First-principles data

MnBaAs2O8 (C2/m) by HSE06 (remark: not the ground state) => unit cell dimension a 8.185 Å, b 5.324 Å, cell parameter along the c axis 7.790 Å
WP2 (Cmc21), substitutional Ag on the W site (Ag_W), doped with 12.5% silver by r2SCAN => unit cell dimension a 3.201 Å, b 11.29 Å, cell parameter along the c axis 5.031 Å, average bond length at the dopant site (7 nearest neighbors) 2.624 Å, volume change per atom 2.476 %
Mg2HgSe2Te (P3m1) by HSE06 => unit cell dimension a 4.371 Å, cell parameter along the c axis 10.65 Å, volumetric mass density 5.038 g/cm³, mean NN distance 2.645 Å, average bond length from Se to its 4 closest atoms 2.625 Å
Pt4YGe, (001) film, approximately 14 Å thick, indexed in the unit cell of the ordered structure by PBEsol => unit cell dimension a 3.972 Å, b 7.500 Å, mean NN distance 2.580 Å, thickness between the outermost atoms 11.56 Å
In2Ba2O5 (Pmm2) by r2SCAN => unit cell dimension a 4.120 Å, b 8.627 Å, cell parameter along the c axis 4.252 Å
Ag3Pt2La (P6/mmm), substitutional Y on the La site (Y_La), substitution level 1/6 by r2SCAN => unit cell dimension a 5.429 Å, cell parameter along the c axis 4.650 Å, average bond length at the dopant site (6 nearest neighbors) 3.071 Å, volume change per atom -0.649 %
Ga3U (Pm-3m), substitutional Cd on the Ga site (Cd_Ga), substitution level 1/24 by PBEsol => unit cell dimension a 4.214 Å, average bond length at the dopant site (12 nearest neighbors) 3.011 Å, volume change per atom 1.121 %
Al2Ni3Co (P4mm) by PBEsol => unit cell dimension a 2.796 Å, cell parameter along the c axis 8.585 Å
LiO2 (Pa-3) by r2SCAN => unit cell dimension a 4.779 Å, volumetric mass density 2.370 g/cm³, mean NN distance 1.579 Å
YB6 (Pm-3m) by r2SCAN => unit cell dimension a 4.091 Å [measured: a = 4.103 Å (polycrystal)]
Pt5Se9Te (P1) by r2SCAN+rVV10 => unit cell dimension a 3.769 Å, b 6.434 Å, cell parameter along the c axis 14.04 Å
Zn8Rh (I4/mmm) by r2SCAN => unit cell dimension a 8.183 Å, cell parameter along the c axis 3.705 Å, volumetric mass density 8.380 g/cm³, mean NN distance 2.666 Å, smallest interatomic separation 2.663 Å
Al2S3, substitutional Sn on the Al site (Sn_Al) (6-fold site) in a sheet, substitution level 1/8 by r2SCAN => unit cell dimension a 3.661 Å, b 5.965 Å, thickness between the outermost atoms 6.948 Å, average bond length at the dopant site (6 nearest neighbors) 2.667 Å, areal strain based on area per atom 3.385 %
Mg2Ni3In (P63/mmc) by r2SCAN => unit cell dimension a 5.101 Å, cell parameter along the c axis 7.941 Å, volumetric mass density 6.301 g/cm³, mean NN distance 2.554 Å, smallest interatomic separation 2.357 Å
Heusler GaMnCo2, substitutional Ge on the Ga site (Ge_Ga), substitution level 1/8 by r2SCAN => unit cell dimension a 5.677 Å, average bond length at the dopant site (8 nearest neighbors) 2.438 Å, volume change per atom -0.030 %
Bi9La2Ca (P4/mmm) by r2SCAN => unit cell dimension a 4.870 Å, cell parameter along the c axis 15.81 Å
VMgO3 (Cmcm), substitutional Pd on the Mg site (Pd_Mg), substitution level 1/6 by r2SCAN => unit cell dimension a 5.304 Å, b 10.29 Å, cell parameter along the c axis 5.172 Å, average bond length at the dopant site (5 nearest neighbors) 2.344 Å, volume change per atom 1.777 %
TiNbCSn (P-3m1) by r2SCAN => unit cell dimension a 3.210 Å, cell parameter along the c axis 13.80 Å
Fe4Mn3 (R3), substitutional Ni on the Fe site (Ni_Fe) (site 2 of 2), substitution level 1/20 by r2SCAN (remark: doubtful: the cells may be in different spin or electronic states, so their differences needn't come from the stated change) => unit cell dimension a 11.05 Å, cell parameter along the c axis 2.545 Å, average bond length at the dopant site (8 nearest neighbors) 2.530 Å, volume change per atom 14.35 %
Cu7Cr (Fm-3m) by r2SCAN => unit cell dimension a 7.260 Å
AlCuV, (001) film, film thickness ~8 Å by PBEsol => unit cell dimension a 3.057 Å, mean NN distance 2.459 Å, thickness between the outermost atoms 6.776 Å
Cu6NiGe (Amm2) by r2SCAN => unit cell dimension a 4.166 Å, b 5.098 Å, cell parameter along the c axis 8.837 Å, volumetric mass density 9.072 g/cm³, mean NN distance 2.527 Å, average bond length from Ni to its 12 closest atoms 2.546 Å
Al4Ga3ZnCa2 (P-4m2) by r2SCAN => unit cell dimension a 4.247 Å, cell parameter along the c axis 10.94 Å
ordered GeS0.375Se0.625 (Pm) by r2SCAN+rVV10 => unit cell dimension a 4.489 Å, b 3.733 Å, cell parameter along the c axis 21.65 Å